zinc blende MgS by HSE06 => computed E_g^dir 4.53 eV, density ρ 2.06 g/cm^3 [lab value: MgS (cubic, Fm-3m): density 2.68 g/cm³ (theoretical density)]
GdBiCr2O6 in No. 31 by HSE06 => computed E_g^dir 4.14 eV, bandgap calculated with spin–orbit coupling (SOC) 3.52 eV
ZnBe4Te5 in No. 119 by r2SCAN+rVV10 => computed E_g^dir 2.21 eV
AgBe3AlO5 in No. 160 by HSE06 => computed E_g^dir 4.20 eV
Nb2VO6 in P42/mnm by HSE06 => computed E_g^dir 0.78 eV, bandgap calculated with spin–orbit coupling (SOC) 0.75 eV
Sr2Ir3O8 in No. 12 by HSE06 => computed E_g^dir 1.52 eV
Ag2MgSiSe4 in No. 121 by HSE06 => computed E_g^dir 1.86 eV
NaCu3S2 in R-3m by HSE06 => computed E_g^dir 2.01 eV